Compound; Symmetry; Case; Method; Remark; Result; observed
(100) AuIn2 surface; P4/nmm, no. 129; 8.9 Å thick; PBE; -; specific surface energy 0.5 J m⁻²; -
Ba2CaNSb; P4/mmm, no. 123; -; MACE-MPA-0+D3(BJ) (machine-learned potential); -; volume per atom 29 Å³ per atom; -
Ga2AlN3; Cmc21; neutral Ga-on-Al antisite, 24-atom cell, from the pure elements; PET-OMAD-S (machine-learned potential); -; defect formation enthalpy ΔH_f 1.8 eV; -
CsKY2Cd2N4; I-42m, no. 121; -; PW91; -; heat of formation -0.6 eV/atom; -
HfAl; -; slab model of the (11-20) surface, thickness ≈ 8 Å; r2SCAN; -; work function 3.2 eV; -
rubidium tetrachlorocadmate; I4/mmm, no. 139; -; PBEsol; -; calculated smallest valence-to-conduction band gap at the same k-point 3.655 eV; -
AuAg3; -; slab model of the (111) surface, thickness ~10 Å, Cd replacing the outermost Ag atoms; PBE; -; work function 4.2 eV; -
ZrGeO4; I41/a; (001) surface, 10.5 Å film; PBEsol; -; specific surface energy 1.1 J m⁻²; -
Hf2SnSiO8; I-4m2; Ga substituting for Si, 1 in 4; PBE; -; substitution energy 5.3 eV; -
InGa3Al4P6As2; Cm, no. 8; -; PBE; -; volume per atom 22 Å³ per atom; -
cubic silicon diphosphide; -; B atom occupying a P lattice site (BP), 1/16 substitution; r2SCAN; doubtful: it includes the strain energy of another functional's geometry; substitution energy 1.9 eV; -
dimagnesium silicate; P-3m1, no. 164; N atom occupying an O lattice site (NO) (site 2 of 2), 6.25% N-doped; PBE+D3(BJ); -; "calculated largest energy gap near the Fermi level 2.737 eV; calculated electronic gap between occupied and empty levels 0.801 eV"; undoped Mg2SiO4 (forsterite, Pnma): optical gap = 7.5 eV (single crystal, onset of absorption, possibly excitonic, band gap may be higher, optical transmission)
Sb2Se2Te; R3m; sheet, 1 layer; PBE+D3(BJ); doubtful; IP 5.4 eV; -
WMoSe2Te2; P-6m2, no. 187; -; rev-vdW-DF2; -; heat of formation -0.4 eV/atom; -
W2Mo2S5Se3; P3m1, no. 156; neutral W-on-Mo antisite defect (WMo) (site 1 of 2), supercell size: 36 atoms; PBE+D3(BJ); -; "average outward relaxation of the first-neighbor shell around the defect 0.000 Å; largest host-atom relaxation distance 0.005 Å"; -
Mg2Sc; P63/mmc; Li substituting for Mg, 1 in 16; PET-MAD-S 1.6 (machine-learned potential); -; substitution energy 0.1 eV; -
GeSi5N8; R-3m, no. 166; neutral missing Si atom (VSi) (6-fold site), 28-atom cell, chemical potentials of the pure elements; PET-OMat-S (machine-learned potential); -; defect formation enthalpy ΔH_f 8.5 eV; -
(010) GeSiO4 surface; Pc, no. 7; 21.2 Å thick; PBEsol; -; "mean NN distance 1.653 Å; separation of the film's two opposite outermost atomic planes 20.46 Å; shortest interatomic distance 1.619 Å"; -
wurtzite GaAs; P63mc; (10-10) surface, 6.9 Å film; PBE0@PBE; -; electron affinity (EA) 3.3 eV; GaAs (cubic, F-43m): electron affinity = 4.07 eV
InAl3N4; P3m1, no. 156; Si atom occupying an Al lattice site (SiAl) (site 1 of 3), 1/12 substitution; optB86b-vdW; doubtful; "cell spin magnetic moment 0.117 μ_B; highest spin magnetic moment among all atomic sites 0.013 μ_B"; -
(100) GaAlS3 surface; C2/m, no. 12; 22.7 Å thick; PBEsol; -; specific surface energy 0.2 J m⁻²; -
1T-titanium(IV) selenide; -; nanosheet, number of layers: 3; optB88-vdW; -; cleaving energy 0.4 J m⁻²; -
Cr2MoO9; Cmmm, no. 65; -; PBE; doubtful; DOS near E_F (about ±0.4 eV) 0.339 states/eV per atom; -
(11-20) dibarium nitride surface; R-3m, no. 166; 5.9 Å thick; PET-OMat-S (machine-learned potential); -; specific surface energy 0.3 J m⁻²; -
CdHg2Zn2Te5; Imm2; -; Stillinger-Weber (force field); -; "transverse sound velocity v_t of the polycrystalline aggregate 1.639 km s⁻¹; Debye temperature from elastic constants 173.3 K"; -
HfWO4; P21; (001) surface, 10.3 Å film; LAK; doubtful: it includes the strain energy of another functional's geometry; specific surface energy 2.4 J m⁻²; -
aluminium arsenide; Cmc2_1, no. 36; neutral missing As atom (VAs), Al-rich chemical potentials, 32 atoms per supercell, biaxial ε_∥ = -1% in (10-10); LDA; doubtful: it includes the strain energy of another functional's geometry; defect formation enthalpy ΔH_f 3.2 eV; -
GeSiC2; P-4m2; In substituting for Ge, 1 in 8; r2SCAN; -; "lattice parameter a 3.173 Å; unit-cell edge length c 4.508 Å; average distance from the impurity site to the 4 nearest atoms 2.152 Å; volumetric strain based on volume per atom 2.199 %"; -
CoNiAl; P3m1, no. 156; -; PBE; -; frequency of the lowest Γ-point optical mode (negative values denote imaginary frequencies) 116.7 cm^-1; -
(11-20) TiNbN2 surface; P-6m2, no. 187; 5.9 Å thick; MACE-MPA-0 (machine-learned potential); -; specific surface energy 2.4 J m⁻²; -
Mg2PCl; P-6m2; S substituting for Cl, 1 in 8; r2SCAN; -; "cell spin magnetic moment 1 μ_B; highest spin magnetic moment among all atomic sites 0.064 μ_B"; -
ferroelectric lithium metaniobate; R3c, no. 161; -; r2SCAN; -; calculated VBM–CBM gap 3.9 eV; band gap = 4.0 eV (approximate value)